solid Gd(C9H15O2)3(phen) (C9H15O2 has SMILES CC(C)C(=O)C=C([O-])C(C)C) (molecular solid, P21/c, 4 f.u. per primitive cell, assumed isostructural with the dysprosium analogue) was studied in rev-vdW-DF2, where its mean Gd-O bond length equals 2.339 Å, its mean Gd-N bond length equals 2.581 Å, its shortest intermolecular C-H contact equals 2.63 Å, its shortest intermolecular H-H contact equals 2.11 Å and its shortest intermolecular O-H contact equals 2.43 Å.